Calculated properties

## KAu(CN)<sub>2</sub> (space group R-3, no. 148)
r2SCAN meta-GGA results
ΔE<sub>f</sub>: -0.14 eV per atom

## Ba2PdCu3 (space group P6/mmm)
r2SCAN meta-GGA results
ΔE<sub>f</sub>: -0.17 eV per atom